DFT results

When ScAlO3(0 0 1) (C2/m) (thickness t = 6.4 Å) is calculated with RPBE (remark: doubtful: it includes the strain energy of another functional's geometry), the specific surface energy is 0.8 J/m^2. We ran DFT (PBE) on Ti3Cr3S(0 1 0) (Cm) (thickness t = 7.6 Å) (remark: doubtful: it includes the strain energy of another functional's geometry) and found that its specific surface energy is 1.7 J/m^2.